DFT results

Q: What does DFT (r2SCAN) give for the Rh$_3$Fe$_4$ (11$\bar{1}$) surface (space group C2/m, #12)?
A: The electron work function is 4.16 eV.

Task: estimate the DFT (r2SCAN) result for the (001) surface of Ta4GeB (space group P4/mcc).
Answer: electron work function 4.79 eV